Simulation summary

| compound | symmetry | lab value | method | formation energy [eV per atom] |
|---|---|---|---|---|
| CaO2 | Pa-3, No. 205 | CaO2 (I4/mmm): formation enthalpy -157.5 kcal/mol, or -2.277 eV/atom | HSE06 hybrid DFT | -1.95 |
| Au3CuTi4 | Amm2, No. 38 | - | r2SCAN meta-GGA | -0.38 |
| Pd3Hg | I4/mmm | - | r2SCAN meta-GGA | -0.16 |
| Ti5Ga2O3 | R3m, No. 160 | - | r2SCAN meta-GGA | -1.67 |
| Ag32PtS8O32Te7 | R3, No. 146 | - | r²SCANh | -0.75 |
| Sc2SiO5 | P21/c | - | r2SCAN meta-GGA | -3.54 |
| Hf3Te2 | I4/mmm | - | r2SCAN meta-GGA | -0.70 |
| Pd6LaBa | P4/mmm, No. 123 | - | r2SCAN meta-GGA | -0.56 |